Relaxed structures from a DFT study of CH3NC(CH2)N adsorbed on Al-terminated NiAl(100)

They can include metastable forms and reference structures, such as a clean host or a free molecule. Learned potentials proposed many of the starting structures, and made any amorphous part.

A slab (Al48C3H5N2Ni36), relaxed in rev-vdW-DF2 with the first 48 atoms held:
94
Lattice="10.3862 0 0 -3.9947 9.5872 0 0 0 25" pbc="T T F"
Al 1.997 0.4 6
Al 5.992 1.198 6
Al -0.399 1.997 6
Al 3.595 2.796 6
Al 7.59 3.595 6
Al 1.198 4.394 6
Al 5.193 5.193 6
Al -1.198 5.992 6
Al 2.796 6.791 6
Al 6.791 7.59 6
Al 0.399 8.389 6
Al 4.394 9.188 6
Ni 0 0 7.44
Ni 3.995 0.799 7.44
Ni 7.989 1.598 7.44
Ni 1.598 2.397 7.44
Ni 5.593 3.196 7.44
Ni -0.799 3.995 7.44
Ni 3.196 4.794 7.44
Ni 7.19 5.593 7.44
Ni 0.799 6.392 7.44
Ni 4.794 7.19 7.44
Ni -1.598 7.989 7.44
Ni 2.397 8.788 7.44
Al 1.997 0.4 8.881
Al 5.992 1.198 8.881
Al -0.399 1.997 8.881
Al 3.595 2.796 8.881
Al 7.59 3.595 8.881
Al 1.198 4.394 8.881
Al 5.193 5.193 8.881
Al -1.198 5.992 8.881
Al 2.796 6.791 8.881
Al 6.791 7.59 8.881
Al 0.399 8.389 8.881
Al 4.394 9.188 8.881
Ni 0 0 10.321
Ni 3.995 0.799 10.321
Ni 7.989 1.598 10.321
Ni 1.598 2.397 10.321
Ni 5.593 3.196 10.321
Ni -0.799 3.995 10.321
Ni 3.196 4.794 10.321
Ni 7.19 5.593 10.321
Ni 0.799 6.392 10.321
Ni 4.794 7.19 10.321
Ni -1.598 7.989 10.321
Ni 2.397 8.788 10.321
Al 1.214 4.399 11.746
Al -1.198 6.008 11.745
Al 2.001 0.392 11.796
Al 5.979 1.233 11.771
Al -0.42 1.965 11.763
Al 3.589 2.802 11.789
Al 7.571 3.565 11.761
Al 5.186 5.192 11.787
Al 2.804 6.795 11.763
Al 6.8 7.592 11.789
Al 0.397 8.4 11.764
Al 4.43 9.19 11.766
Ni -0.807 3.987 13.125
Ni 2.437 8.854 13.108
Ni 1.541 2.425 13.184
Ni 7.239 5.552 13.183
Ni 0.813 6.403 13.166
Ni 4.047 0.758 13.313
Ni 7.931 1.519 13.341
Ni 5.558 3.22 13.303
Ni 3.174 4.836 13.329
Ni 4.743 7.199 13.283
Ni -1.557 7.984 13.323
Ni -3.969 9.564 13.345
Al 2.016 0.442 14.639
Al -0.417 2.038 14.574
Al 3.511 2.809 14.597
Al 7.626 3.598 14.584
Al 1.132 4.408 14.598
Al 5.231 5.215 14.638
Al -1.159 5.937 14.595
Al 6.831 7.509 14.603
Al 5.935 1.293 14.742
Al 2.743 6.81 14.667
Al 0.447 8.325 14.65
Al 4.457 9.124 14.683
N 1.874 7.999 15.897
C 2.522 9.015 16.493
N 3.9 8.988 16.509
C 5.823 0.68 16.759
H 4.766 0.584 17.035
H 8.581 1.305 17.272
H 6.348 1.396 17.4
C 8.587 0.221 17.507
H 5.643 9.487 17.556
H 8.139 0.082 18.503

A slab (Al48C3H5N2Ni36), relaxed in rev-vdW-DF2 with the first 48 atoms held:
94
Lattice="10.3862 0 0 -3.9947 9.5872 0 0 0 25" pbc="T T F"
Al 1.997 0.4 6
Al 5.992 1.198 6
Al -0.399 1.997 6
Al 3.595 2.796 6
Al 7.59 3.595 6
Al 1.198 4.394 6
Al 5.193 5.193 6
Al -1.198 5.992 6
Al 2.796 6.791 6
Al 6.791 7.59 6
Al 0.399 8.389 6
Al 4.394 9.188 6
Ni 0 0 7.44
Ni 3.995 0.799 7.44
Ni 7.989 1.598 7.44
Ni 1.598 2.397 7.44
Ni 5.593 3.196 7.44
Ni -0.799 3.995 7.44
Ni 3.196 4.794 7.44
Ni 7.19 5.593 7.44
Ni 0.799 6.392 7.44
Ni 4.794 7.19 7.44
Ni -1.598 7.989 7.44
Ni 2.397 8.788 7.44
Al 1.997 0.4 8.881
Al 5.992 1.198 8.881
Al -0.399 1.997 8.881
Al 3.595 2.796 8.881
Al 7.59 3.595 8.881
Al 1.198 4.394 8.881
Al 5.193 5.193 8.881
Al -1.198 5.992 8.881
Al 2.796 6.791 8.881
Al 6.791 7.59 8.881
Al 0.399 8.389 8.881
Al 4.394 9.188 8.881
Ni 0 0 10.321
Ni 3.995 0.799 10.321
Ni 7.989 1.598 10.321
Ni 1.598 2.397 10.321
Ni 5.593 3.196 10.321
Ni -0.799 3.995 10.321
Ni 3.196 4.794 10.321
Ni 7.19 5.593 10.321
Ni 0.799 6.392 10.321
Ni 4.794 7.19 10.321
Ni -1.598 7.989 10.321
Ni 2.397 8.788 10.321
Al 1.994 0.396 11.768
Al 5.96 1.181 11.755
Al -0.396 2.016 11.767
Al 3.575 2.768 11.767
Al 7.593 3.635 11.753
Al 1.21 4.385 11.794
Al 5.21 5.227 11.77
Al -1.181 5.964 11.766
Al 2.803 6.788 11.795
Al 6.787 7.595 11.765
Al 0.43 8.385 11.77
Al 4.37 9.182 11.769
Ni 7.932 1.644 13.122
Ni -1.544 7.943 13.121
Ni 10.368 0.009 13.179
Ni 5.582 3.215 13.155
Ni 3.268 4.748 13.206
Ni 3.929 0.727 13.301
Ni 1.572 2.335 13.346
Ni -0.789 3.98 13.295
Ni 7.23 5.694 13.305
Ni 0.768 6.42 13.326
Ni 4.816 7.242 13.329
Ni 2.401 8.781 13.332
Al 5.988 1.256 14.555
Al -0.486 1.978 14.623
Al 3.623 2.768 14.6
Al 7.546 3.591 14.569
Al 1.26 4.381 14.598
Al 5.234 5.185 14.618
Al 2.829 6.727 14.61
Al 4.38 9.289 14.619
Al 1.931 0.334 14.669
Al -1.177 5.923 14.693
Al 6.777 7.676 14.68
Al 0.47 8.397 14.724
N -2.502 8.568 15.988
C -1.459 7.898 16.483
N -0.181 8.496 16.5
C -1.482 6.467 16.691
H -2.465 6.049 16.939
H 3.29 0.923 17.119
H 4.997 0.451 17.285
H -0.672 6.088 17.322
C 3.966 0.073 17.366
H -0.209 9.382 18.419

A slab (Al48C3H5N2Ni36), relaxed in rev-vdW-DF2 with the first 48 atoms held:
94
Lattice="10.3862 0 0 -3.9947 9.5872 0 0 0 25" pbc="T T F"
Al 1.997 0.4 6
Al 5.992 1.198 6
Al -0.399 1.997 6
Al 3.595 2.796 6
Al 7.59 3.595 6
Al 1.198 4.394 6
Al 5.193 5.193 6
Al -1.198 5.992 6
Al 2.796 6.791 6
Al 6.791 7.59 6
Al 0.399 8.389 6
Al 4.394 9.188 6
Ni 0 0 7.44
Ni 3.995 0.799 7.44
Ni 7.989 1.598 7.44
Ni 1.598 2.397 7.44
Ni 5.593 3.196 7.44
Ni -0.799 3.995 7.44
Ni 3.196 4.794 7.44
Ni 7.19 5.593 7.44
Ni 0.799 6.392 7.44
Ni 4.794 7.19 7.44
Ni -1.598 7.989 7.44
Ni 2.397 8.788 7.44
Al 1.997 0.4 8.881
Al 5.992 1.198 8.881
Al -0.399 1.997 8.881
Al 3.595 2.796 8.881
Al 7.59 3.595 8.881
Al 1.198 4.394 8.881
Al 5.193 5.193 8.881
Al -1.198 5.992 8.881
Al 2.796 6.791 8.881
Al 6.791 7.59 8.881
Al 0.399 8.389 8.881
Al 4.394 9.188 8.881
Ni 0 0 10.321
Ni 3.995 0.799 10.321
Ni 7.989 1.598 10.321
Ni 1.598 2.397 10.321
Ni 5.593 3.196 10.321
Ni -0.799 3.995 10.321
Ni 3.196 4.794 10.321
Ni 7.19 5.593 10.321
Ni 0.799 6.392 10.321
Ni 4.794 7.19 10.321
Ni -1.598 7.989 10.321
Ni 2.397 8.788 10.321
Al 2.002 0.392 11.799
Al 5.99 1.206 11.765
Al -0.365 1.992 11.769
Al 3.578 2.786 11.769
Al 7.583 3.597 11.767
Al 1.168 4.377 11.753
Al 5.195 5.216 11.773
Al -1.221 5.964 11.769
Al 2.804 6.824 11.754
Al 6.796 7.588 11.8
Al 0.41 8.417 11.762
Al 4.413 9.158 11.764
Ni 8.056 1.557 13.11
Ni 3.139 4.832 13.124
Ni 0.787 6.4 13.149
Ni 5.576 3.198 13.187
Ni -1.522 7.94 13.209
Ni 4.028 0.839 13.347
Ni 1.615 2.393 13.297
Ni -0.863 3.921 13.297
Ni 7.161 5.548 13.342
Ni 4.803 7.184 13.34
Ni 2.416 8.868 13.259
Ni 10.325 0.046 13.358
Al 2.024 0.345 14.603
Al 3.58 2.884 14.627
Al 1.196 4.446 14.568
Al 5.104 5.161 14.627
Al -1.166 5.958 14.614
Al 2.74 6.776 14.574
Al 6.859 7.593 14.593
Al 0.441 8.367 14.615
Al 6.005 1.253 14.672
Al -0.31 2.046 14.745
Al 7.521 3.549 14.655
Al 4.332 9.133 14.68
N 7.192 2.125 15.901
N 8.173 0.094 16.508
C 8.207 1.473 16.495
C 9.459 2.164 16.763
H -1.024 3.223 17.032
H 6.075 8.984 17.288
H -0.214 1.643 17.408
H 4.661 7.928 17.539
C 4.987 8.978 17.508
H 4.836 9.417 18.506
